Calculated properties

HSE06+D3(BJ) gives C₃H₁₀Cl₂N₂O₄ in P-1 an average electron effective mass of 1.63 mₑ.
PBEsol+D3(BJ) predicts that C₂₂H₂₄S₂ in P-1 (remark: doubtful) has an average electron effective mass of 4.51 mₑ.
PBEsol predicts that K2NaGeOF5 in I4mm (+1.5% biaxial strain in the (110) plane) has an average electron effective mass of 0.57 mₑ.
LDA predicts that MgCa₂O₃ in P-3m1 has an average electron effective mass of 0.67 mₑ.
LDA gives C₁₆H₄F₆P₂O₂ in P-1 an average electron effective mass of 3.51 mₑ.
r2SCAN+D3(BJ) predicts that AlInS₂Se in Cmc2₁ (-1.5% biaxial strain in the (010) plane) has an average electron effective mass of 0.32 mₑ.
PBEsol predicts that BaAl4S7 in C2/c has an average electron effective mass of 0.35 mₑ.
rev-vdW-DF2 predicts that Mo₂O₂ICl₇ in P1 (+0.75% biaxial strain in the (100) plane) has an average electron effective mass of 1.32 mₑ.
mBJ predicts that PbLaBiZrO6 in R3 has an average electron effective mass of 1.30 mₑ.
HSE06+D3 predicts that C₄H₁₂I₄N₂ in P-1 (at 9 GPa) has an average electron effective mass of 0.74 mₑ.
HSE06+D3(BJ) gives C12H12F4CuN2 in P-1 (remark: doubtful) an average electron effective mass of 1.83 mₑ.
r2SCAN+D3(BJ) predicts that fcc argon (at 4 GPa) has an average electron effective mass of 0.48 mₑ. In experiments on Ar (solid, Fm-3m) at ambient pressure, the electron mass is 0.5 m_e (from Wannier series of Xe impurity, impurity exciton spectra).
LDA gives PtSn₂HfS₈ in P3m1 an average electron effective mass of 0.54 mₑ.
HSE06+D3(BJ) gives C4H11NO2 in P21/c an average electron effective mass of 1.15 mₑ.
HSE06 predicts that AlInCaSe₄ in I-4 (+2% biaxial strain in the (100) plane, other dimensions held) has an average electron effective mass of 0.30 mₑ.
HSE06 gives NaSrSbCl6 in P312 (on the lattice of NaCaSbCl6) (remark: doubtful) an average electron effective mass of 1.50 mₑ.